Simulation summary

SrAgSeH in P4/nmm, No. 129
functional: PET-MAD-S 1.6 (machine-learned potential)
volume per atom: 20.0 A^3/atom

LiPO$_{2}$ in R$\bar{3}$m, No. 166
functional: MACE-MPA-0 (machine-learned potential)
bulk modulus K: 76 GPa